{"formula": "OH/H-terminated Ge(100)-(2×1) (one of each per dimer, all OH on the same side of the dimer row)", "case": "Zr atom (in C6H18N3Zr; bonded to 3 N, and to O of the surface) of the adsorbed product of the step O-H* + Zr(NMe2)4 → O-Zr(NMe2)3* + HNMe2, adsorption density 0.78 nm⁻²", "xc": "HSE06 ΔSCF on r2SCAN+rVV10 geometries", "remark": "not checked against measurements; the product may have lower forms; less sure for a transition metal in a compound", "Zr 3d5/2 core-level shift vs. Zr bonded to 4 N in gas-phase Zr(NMe2)4 [eV]": -0.14}
{"formula": "N monomer on monolayer MoSe2", "xc": "r2SCAN+rVV10", "remark": "the adatom is metastable, as it's lower once it enters or rearranges the surface", "nearest-neighbor Mo distance at the lowest-energy site [Å]": 2.01, "vertical distance above the outermost atom of the clean surface, at the minimum-energy site [Å]": -1.66, "net Bader charge at the lowest-energy adsorption site [e]": -1.05, "adatom local spin magnetic moment, magnitude, by Hirshfeld analysis at the energetically most favorable site [Bohr magnetons]": 0.54}
{"formula": "clean (101) facet of anatase-phase TiO2", "case": "ordered monolayer of the phosphonic acid C11H26NO3P (R-PO(OH)2 → RPO3H* + H*, R = 11-aminoundecyl, H* on a surface anion), 3.45 molecules/nm², 2 per cell", "xc": "rev-vdW-DF2", "remark": "this kind of calculation missed its lab check; such tilts were far too large", "average tail tilt angle from the surface normal [degrees]": 52.5}
{"formula": "amorphous gallium zinc oxide with an atomic Ga:Zn ratio of 2:1", "case": "Ga atom (neighbours O at 1.84, 1.86 and 1.87 Å; H at 1.60 Å; nearest metal Zn at 3.06 Å; 1.6 Å from the defect) at an O vacancy holding one H (charge 0; as H on metal; the missing O was bonded to 2 Ga and 1 Zn; nearest metals Ga at 1.8 Å, Ga at 2.0 Å, Zn at 2.4 Å, Ga at 3.6 Å and Ga at 3.6 Å)", "xc": "HSE06 on r2SCAN geometries", "remark": "not checked against measurements; a learned potential made the glass; it may ionize in a larger cell; this method's Ga and In couplings were 30 to 70% too small in two measured radicals; the isotropic part lacks core polarization; this form is never the stable one in HSE06", "isotropic average Tr(A)/3 of the ⁶⁹Ga hyperfine tensor [MHz]": 696, "smallest-magnitude principal value of the ⁶⁹Ga hyperfine tensor [MHz]": 675, "⁶⁹Ga hyperfine tensor eigenvalue of second-largest magnitude [MHz]": 675, "⁶⁹Ga hyperfine tensor eigenvalue of greatest magnitude [MHz]": 737}
{"formula": "4H-SiC(0001) slab with one OH adsorbed on every first-layer Si atom", "case": "band of the Si-O stretch of OH bonded to Si (the lower in wavenumber of 2 such; 8 modes per cell) at the reacting site before the step O-H* + MoO2Cl2 → O-MoO2Cl* + HCl, cell area 1.0 nm²", "xc": "rev-vdW-DF2", "remark": "an idealized termination", "⟨d⟩ of the stretching bonds [Å]": 1.670}
{"formula": "intralayer Re interstitial in free-standing monolayer 2H-WSe2", "xc": "rev-vdW-DF2", "remark": "the same atoms are lower as another defect; not checked against measurements", "binding energy of the free neutral atom to the sheet (positive if bound) [eV]": 2.17}
{"formula": "amorphous In-Ga oxide (In:Ga = 1:1)", "case": "O atom (bonded to 2 In and 1 Ga; 2.65 Å from the defect) at an O vacancy holding one H (charge +1; as H on metal; the missing O was bonded to 2 In and 2 Ga; nearest metals Ga at 1.6 Å, In at 2.2 Å, In at 2.3 Å, Ga at 2.6 Å and Ga at 3.6 Å)", "xc": "r²SCAN", "remark": "not checked against measurements; a learned potential made the glass; without the cell's charged background, about 0.2 eV higher per unit of positive charge; with the core hole its sign may differ", "initial-state ΔBE(O 1s) vs. the O mean in the defect-free film [eV]": -0.18, "O 1s binding energy shift in the initial-state approximation, relative to the same atom without the defect [eV]": 0.12}
{"formula": "low quartz (SiO2)", "case": "S dopant on an O site adjacent to an O self-interstitial (S_O–O_i), charge +1, spin 1/2, about C1 symmetry, nucleus: O with 2 Si at 1.59 to 1.63 Å, 2.93 Å from the atom with the most spin", "xc": "r2SCAN on HSE06 geometries", "remark": "in a test radical the isotropic part was over 25% off the all-electron value", "¹⁷O isotropic hyperfine coupling constant [MHz]": -2.70, "¹⁷O anisotropic hfi parameter (A∥ − a)/2 [MHz]": -3.04}
{"formula": "ClF3 adsorbed on W(110), with half a layer of O in threefold hollows (2×1)", "case": "coverage 0.88 per nm², reacted: split into Cl (on W) and 3 × F (on W), 3 Cl-F bonds opened", "xc": "r2SCAN+rVV10", "net atomic (Bader) charge on the original adsorbate atoms [e]": -2.62, "Δφ upon adsorption [eV]": 0.37}
{"formula": "argutite (GeO2)", "case": "Hg dopant on a Ge site (HgGe), charge 0, spin 1, about D2h symmetry, nucleus: Ge with 6 O at 1.84 to 1.93 Å, 2.95 Å from the atom with the most spin, mean of 2 alike", "xc": "HSE06", "remark": "the isotropic part lacks core polarization", "⁷³Ge Fermi contact hyperfine interaction [MHz]": 6.27, "uniaxial part (A∥ − A_iso)/2 of the Ge-73 hyperfine tensor [MHz]": -0.05}
{"formula": "gas-phase ion-pair formation e⁻ + SbCl2(NHtBu) → SbCl2⁻ + NHtBu⁺ (rearranged) + e⁻", "xc": "r2SCAN-D4//ωB97X-D3(BJ)", "remark": "not checked against measurements; a ground state's spin is unsure", "0 K thermochemical limit for the reaction [eV]": 5.82}
{"formula": "β-Si3N4", "case": "Si vacancy adjacent to an interstitial H atom (V_Si–H_i), total magnetic moment 0 μB for q = -1 and 1 μB for q = -2, metastable configuration at q = -2", "xc": "HISS", "remark": "one charge is never the lowest (negative U); this method missed its lab check", "E(-1/-2) - E_VBM [eV]": 3.01, "E_CBM - E(-1/-2) [eV]": 3.61}
{"formula": "amorphous oxide with a metal composition of In:Ga:Zn = 1:1:4", "case": "O atom (of those within 4 Å) whose 1s level changes most at an O vacancy (charge 0)", "xc": "r2SCAN with half a core hole", "remark": "such values missed their lab check; a learned potential made the glass; some sites may ionize in a larger cell; some sites include a lasting rearrangement of the glass", "shift in the O K-edge onset energy relative to the same atom in the defect-free structure, highest value among 25 sites [eV]": 0.82, "standard deviation (1σ) of the O K-edge absorption onset shift over 25 sites [eV]": 0.39, "O K-edge XAS onset shift vs. the same atom without the defect (mean of the 5 sites with 1 Ga and 3 Zn nearest neighbors) [eV]": -0.24, "O K-edge XAS onset shift vs. the same atom without the defect (mean of the 3 sites with 2 In and 2 Zn nearest neighbors) [eV]": -0.15, "per-atom defect-induced shift of the O K-edge onset, averaged over the 3 O sites coordinated by 1 In, 1 Ga and 2 Zn [eV]": -0.22, "edge-onset shift of the O K-edge X-ray absorption, same atom with versus without the defect, mean over 5 sites bonded to 4 Zn [eV]": -0.40}
{"formula": "lateral Au transport along the coincidence interface of the (111) face of Cu with the Si-terminated (111) face of 3C-SiC", "case": "13:9 surface unit cells, twist angle 13.9°, in-plane strain in SiC of -1.4% and -1.4%", "xc": "r²SCAN", "remark": "this method missed its lab check; an idealized interface", "activation energy for diffusion along [-101] (including any defect formation energy) [eV]": 1.81, "activation energy for diffusion along [1-21] (including any defect formation energy) [eV]": 1.81, "minimum activation energy over directions, referenced to bulk diffusion [eV]": 0.02, "Ea,gb(min) − Ea,bulk + ΔE_seg [eV]": -0.38}
{"formula": "HfZrO4", "sg": "Pc", "case": "Y on Hf's site next to interstitial H, polar orthorhombic phase, Hf and Zr in alternate (001) planes, charge -1, spin 1/2, about C1 symmetry, nucleus: Hf with 7 O at 2.06 to 2.20 Å, 3.38 Å from the atom with the most spin", "xc": "HSE06", "remark": "hardly checked against measurements for such a metal; this charge is never the stable one; the isotropic part lacks core polarization", "hafnium-177 hyperfine interaction tensor eigenvalue closest to zero [MHz]": -2.84, "¹⁷⁷Hf A-tensor eigenvalue of intermediate magnitude [MHz]": -6.66, "largest-magnitude principal value of the ¹⁷⁷Hf hyperfine tensor [MHz]": -7.98}
{"formula": "gas-phase ion-pair formation e⁻ + MgCp(NCO) → MgCp⁺ + NCO⁻ + e⁻", "xc": "CCSD(T)//ωB97X-D3(BJ)", "remark": "not checked against measurements", "0 K thermochemical limit for the reaction [eV]": 7.93}
{"formula": "clean Ir(111)", "case": "C atom (in C11H10Co2O5; bonded to H, C and 2 Co) of the adsorbed product of the step CCTBA → CO* + C11H10Co2O5* (CCTBA dissociates at its Co-C bond), adsorption density 0.98 nm⁻²", "xc": "PBEsol ΔSCF on r2SCAN+rVV10 geometries", "remark": "its lab check passed, but had no case like this; the product may have lower forms; a charge-transfer final state, so the main line may lie higher", "EB(C 1s) (EF = 0, calibrated to one experimental line) [eV]": 283.55}
{"formula": "gaseous PdBr2", "case": "name: palladium dibromide", "xc": "binary-encounter-Bethe (BEB) theory on G0W0 levels//ωB97X-D3(BJ)", "remark": "not checked against measurements", "total ionization cross section at an incident electron energy of 70 eV [Å²]": 14.6, "total ionization cross section at an incident electron energy of 100 eV [Å²]": 14.0, "total ionization cross section at an incident electron energy of 200 eV [Å²]": 11.1, "total ionization cross section at an incident electron energy of 500 eV [Å²]": 6.49, "total ionization cross section at an incident electron energy of 1000 eV [Å²]": 3.93}
{"formula": "Ti2Ni-type Mg2Pd", "case": "at the r2SCAN equilibrium geometry", "xc": "r²SCAN", "ρ₀ × λ, isotropic constant electron mean free path [×10⁻¹⁶ Ω m²]": 16.6}
{"formula": "a CuInP2S6-type monolayer of AgBiP2Se6 at the transition state of uniform reversal with its dipole opposite to the polar form's", "case": "the polar form is taken with its dipole pointing up, in an applied vertical field D/ε0, positive upward, atoms held fixed", "xc": "PBEsol", "remark": "not checked against measurements", "energy relative to its polar form at 2 V/nm [meV per 10-atom cell]": 50.05}
{"formula": "baddeleyite (ZrO2)", "case": "Ta dopant on a Zr site adjacent to an Y dopant on a Zr site (TaZr–YZr), charge +1, spin 1/2, about C1 symmetry, nucleus: O with 2 Zr at 2.17 to 2.19 Å and 1 Y at 2.36 Å, with the most spin", "xc": "PBEsol on HSE06 geometries", "¹⁷O isotropic hyperfine coupling constant [MHz]": -17.6, "¹⁷O anisotropic hfi parameter (A∥ − a)/2 [MHz]": -71.7, "nuclear quadrupole coupling constant of ¹⁷O [MHz]": -8.21, "spin density integrated over the atom's Voronoi cell [electrons]": 0.497}
{"formula": "amorphous indium gallium oxide with an atomic In:Ga ratio of 2:1", "case": "O atom (bonded to 3 In and 1 Ga; 2.82 Å from the defect) at an O vacancy (charge +2; the missing O was bonded to 1 In and 2 Ga; nearest metals Ga at 2.6 Å, In at 2.7 Å, In at 2.9 Å, Ga at 2.9 Å and Ga at 3.5 Å)", "xc": "r²SCAN", "remark": "not checked against measurements; a learned potential made the glass; includes a lasting rearrangement of the glass; without the cell's charged background, about 0.2 eV higher per unit of positive charge; with the core hole its sign may differ", "initial-state ΔBE(O 1s) vs. the O mean in the defect-free film [eV]": 0.58, "O 1s binding energy shift in the initial-state approximation, relative to the same atom without the defect [eV]": -0.01}
{"formula": "bare Cu(111)", "case": "C atom (in C4H10AlO; bonded to H, O and 2 C) of the adsorbed product of the step AlMe2(OiPr) → AlMe(OiPr)* + Me*, coverage 1.14 per nm²", "xc": "RPBE ΔSCF on r2SCAN+rVV10 geometries", "remark": "not checked against measurements; the product may have lower forms", "core-level C 1s binding-energy shift (relative to C bonded to H, O and 2 C in gaseous AlMe2(OiPr), after adding the adsorbate-free surface's work function) [eV]": -0.83}
{"formula": "GaSb", "sg": "F-43m", "case": "tensile axis ∥ [100], all other σij = 0", "xc": "r²SCAN", "strain perpendicular to both the pulling direction and [010] at 1% axial extension [%]": -0.3, "strain perpendicular to both the pulling direction and [010] at 2.5% axial extension [%]": -0.7, "strain perpendicular to both the pulling direction and [010] at 5% axial extension [%]": -1.3, "strain perpendicular to both the pulling direction and [010] at 7.5% axial extension [%]": -1.9, "strain perpendicular to both the pulling direction and [010] at 10% axial extension [%]": -2.4, "strain perpendicular to both the pulling direction and [010] at 12.5% axial extension [%]": -2.8}
{"formula": "amorphous gallium zinc oxide with an atomic Ga:Zn ratio of 1:5", "case": "O atom (bonded to 1 Ga and 3 Zn; 3.39 Å from the defect) at interstitial H (charge +1; as a hydroxyl; nearest metals Zn at 2.4 Å, Zn at 2.6 Å, Zn at 3.1 Å, Ga at 3.1 Å and Zn at 3.1 Å)", "xc": "r²SCAN", "remark": "such values missed their lab check; a learned potential made the glass; the sign means little, as η is near 1", "¹⁷O quadrupolar coupling constant C_Q [MHz]": 3.18, "asymmetry parameter of the nuclear quadrupole interaction": 0.92}
{"formula": "solid C12H27S3Sb (SMILES CC(C)(C)[S][Sb]([S]C(C)(C)C)[S]C(C)(C)C)", "case": "molecular crystal, space group P63, 2 formula units per primitive cell, an ordered model of a disordered crystal", "xc": "rev-vdW-DF2", "wavenumber of the lowest-lying optical phonon at the Brillouin zone center [cm⁻¹]": 38}
{"formula": "amorphous indium gallium oxide with an atomic In:Ga ratio of 1:2", "case": "O atom (bonded to 1 In and 2 Ga; 2.92 Å from the defect) at an O vacancy (charge +2; the missing O was bonded to 2 In and 1 Ga; nearest metals Ga at 2.2 Å, In at 2.5 Å, Ga at 2.5 Å, In at 2.9 Å and In at 3.5 Å)", "xc": "r²SCAN", "remark": "not checked against measurements; a learned potential made the glass; without the cell's charged background, about 0.2 eV higher per unit of positive charge; with the core hole its sign may differ", "initial-state ΔBE(O 1s) vs. the O mean in the defect-free film [eV]": -0.31, "O 1s binding energy shift in the initial-state approximation, relative to the same atom without the defect [eV]": 0.26}
{"formula": "cleavage of the Si–Br bond in Si(SiH3)3–Br (a cluster model of halogen-etched silicon) by HF in aqueous solution", "case": "explicit solvation by 6 further H2O, 1 mol dm⁻³ etchant, by an associative mechanism", "xc": "ωB97M-V/SMD//B3LYP-D4", "remark": "this method missed its lab check", "electronic energy of INT (adduct) relative to infinitely separated reactants [kJ mol⁻¹]": -80.2, "second-step (2 H transfers) transition-state electronic energy relative to the reactants at infinite separation [kJ mol⁻¹]": -71.9, "electronic energy ΔE of the product complex referenced to the free reactants [kJ mol⁻¹]": -89.3}
{"formula": "zircon-type HfSiO4", "case": "Mn dopant on a Hf site (MnHf), M_tot = 5 μ_B at q = +2, M_tot = 4 μ_B at q = +1", "xc": "r²SCAN", "remark": "the spin is unsure; one charge would lose its carrier to a band", "mass-weighted structural difference ΔQ = (Σ mi ΔR_i²)^½ between charge states +2 and +1 [amu^½ Å]": 4.05, "ΔR_max between charge states +2 and +1 [Å]": 0.63}
{"formula": "bare RuAl(110)", "case": "ordered monolayer of the thiol C7H8S (R-SH → RS* + ½ H2, R = benzyl), 3.19 molecules per nm², 2 per cell", "xc": "rev-vdW-DF2", "remark": "this kind of calculation missed its lab check; r2SCAN+rVV10's magnetism here may be an artefact; such tilts were far too large; a ring has leant over, and binds through its carbons", "average tail tilt angle from the surface normal [degrees]": 74.5}
{"formula": "Co", "sg": "P63/mmc", "case": "free-standing 1.19 nm thick (0001) film, 6 atomic layers, with 9.6 Cl atoms/nm² adsorbed in an ordered layer on the top face", "xc": "PBEsol", "largest atomic moment, m_max [Bohr magnetons]": 1.70, "algebraically smallest magnetic moment on any atom (largest moment defined as positive) [Bohr magnetons]": 0.02, "net total of the atom-resolved magnetic moments (13-atom cell) [Bohr magnetons]": 19.37}
{"formula": "gaseous CFI2", "case": "name: fluorodiiodomethyl radical", "xc": "G0W0@ωB97X-D3(BJ)//ωB97X-D3(BJ)", "remark": "not checked against measurements", "binding energy of occupied level 1, counted from the highest, with levels of like energy grouped [eV]": 8.5, "binding energy of occupied level 2, counted from the highest, with levels of like energy grouped [eV]": 9.9, "binding energy of occupied level 3, counted from the highest, with levels of like energy grouped [eV]": 10.1, "binding energy of occupied level 4, counted from the highest, with levels of like energy grouped [eV]": 10.4, "binding energy of occupied level 5, counted from the highest, with levels of like energy grouped [eV]": 10.9, "binding energy of occupied level 6, counted from the highest, with levels of like energy grouped [eV]": 11.1}